ferroelectric orthorhombic hafnium oxide, Mg_Hf-Sc_Hf complex, charge 0, spin 1/2, about C1 symmetry, nucleus: Hf with 7 O at 2.05 to 2.21 Å, 2.16 Å from the atom with the most spin by PBEsol on HSE06 geometries (remark: a lower, rearranged state exists; the electron may be partly the host's own; the isotropic part lacks core polarization) -> isotropic hyperfine coupling constant of ¹⁷⁷Hf -14.5 MHz, axial part (A∥ − A_iso)/2 of the ¹⁷⁷Hf hyperfine tensor 0.61 MHz
ordered Hf0.5Zr0.5O2 in #7, Sr_Hf-Ti_Hf complex, polar orthorhombic phase, Hf and Zr in alternate (001) planes, charge -1, spin 1/2, about C1 symmetry, nucleus: Hf with 7 O at 2.03 to 2.27 Å, 2.08 Å from the atom with the most spin by r2SCAN on HSE06 geometries (remark: this charge is never the stable one; the isotropic part lacks core polarization) -> isotropic hyperfine coupling constant of ¹⁷⁷Hf -23.0 MHz, axial part (A∥ − A_iso)/2 of the ¹⁷⁷Hf hyperfine tensor 0.71 MHz
hafnon (hafnium silicate), La_Hf-La_Hf complex, charge 0, spin 1, about C1 symmetry, nucleus: Hf with 8 O at 2.03 to 2.30 Å, 2.09 Å from the atom with the most spin by PBEsol on HSE06 geometries (remark: the defect's images may have set the spin's place; the isotropic part lacks core polarization) -> isotropic hyperfine coupling constant of ¹⁷⁷Hf -6.19 MHz, axial part (A∥ − A_iso)/2 of the ¹⁷⁷Hf hyperfine tensor -0.21 MHz